Calculated properties

## hafnium zirconate (HfZrO4) (space group Pc), substitutional Ge on the Hf site, polar orthorhombic phase, Hf and Zr in alternate (001) planes, charge -1, spin 1/2, about C1 symmetry, nucleus: Zr with 7 O at 2.06 to 2.29 Å, 3.45 Å from the atom with the most spin
r²SCAN on HSE06 geometries results
remark: this charge is never the stable one; the isotropic part lacks core polarization; in a test radical the isotropic part was over 25% off the all-electron value
⁹¹Zr dipolar hyperfine term T (A∥ = a_iso + 2T): -0.70 MHz

## monoclinic zirconium(IV) oxide, native O interstitial, charge +1, spin 1/2, about C1 symmetry, nucleus: Zr with 7 O at 2.07 to 2.27 Å, 3.25 Å from the atom with the most spin
DD-PBE0 on HSE06 geometries results
remark: this charge is never the stable one; the isotropic part lacks core polarization
⁹¹Zr dipolar hyperfine term T (A∥ = a_iso + 2T): -0.37 MHz